Computed values

r2SCAN on r2SCAN+rVV10 geometries gives the 2H polytype of MoTe2 (P63/mmc) with selenium replacing 6.25% of the tellurium (1.6×10²¹ dopant atoms per cm³) (bulk layered crystal, periodic array of neutral dopants, at the undoped r2SCAN+rVV10 lattice, no spin-orbit coupling) (remark: the same calculation in HSE06 missed its lab check) a theoretical energy gap change due to doping, between the band edges of host character of -0.015 eV.
r2SCAN gives BP (F-43m) with 3.12% of the P atoms replaced by Ge (1.3×10²¹ cm⁻³) (periodic array of neutral dopants, at the undoped r2SCAN lattice, no spin-orbit coupling) (remark: the same calculation in HSE06 missed its lab check) a theoretical energy gap change due to doping, between the band edges of host character of -0.117 eV.